Computed values

According to DFT-PBE, Yb2Be2Al2O7 (ytterbium beryllium aluminum oxide) in R-3m has a net spin moment of 0.0 μB/atom. At the DFT-r2SCAN level, K2RuSe2 (potassium ruthenium selenide) in Immm shows a net spin moment of 0.0 μB/atom. At the DFT-r2SCAN level, Rh2P in Fm-3m shows a net spin moment of 0.0 μB/atom. According to r²SCAN+rVV10, Y2CI in P6_3/mmc has a net spin moment of 0.0 μB/atom. At the DFT-r2SCAN level, Na2FeO3 in P-1 shows a net spin moment of 0.0 μB/atom. At the r²SCAN+rVV10 level, RbBiSnSe3 (rubidium bismuth tin selenide) in R3m shows a net spin moment of 0.0 μB/atom. According to DFT-r2SCAN, Cs2LiLaAs2 (cesium lithium lanthanum arsenide) in Ibam has a net spin moment of 0.0 μB/atom. At the DFT-r2SCAN level, NiV2O6 (nickel vanadium oxide) in P2_1/c shows a net spin moment of 0.0 μB/atom. At the r²SCAN+rVV10 level, RbScHf2O6 (rubidium scandium hafnium oxide) in P-3m1 shows a net spin moment of 0.0 μB/atom. According to HSE06+D3, Ga4SiAs2S in I-42m has a net spin moment of 0.0 μB/atom. According to r²SCAN+U, MnFeVO5 (manganese iron vanadium oxide) in C2/c has a net spin moment of 0.0 μB/atom. At the r²SCAN+rVV10 level, MnVO7S in P2_1 (remark: the magnetic order is undecided) shows a net spin moment of 0.4 μB/atom. According to HSEsol, Rb2CuRhBr6 in I4/m has a net spin moment of 0.0 μB/atom. According to r²SCAN+rVV10, Ca3ThS4 (calcium thorium sulfide) in P6_3/mmc has a net spin moment of 0.0 μB/atom. At the r²SCAN+U level, K2V4O9 (potassium vanadium oxide) in I-4 shows a net spin moment of 0.0 μB/atom. According to DFT-r2SCAN, CoF3 in R-3c has a net spin moment of 0.0 μB/atom.